Within RPBE, In diffusion along the Rh(111)/Ti-terminated TiN(111) coincidence interface (matched at 16:13 surface cells, rotated by 13.9°, TiN strained by -0.4% and -0.4%) (remark: the same calculation in r2SCAN missed its lab check; an idealized interface; metastable, as the host can rebuild around the defect) is found to have an energy of the In–vacancy pair on the Rh lattice sites above the In ground-state configuration there of 1.15 eV.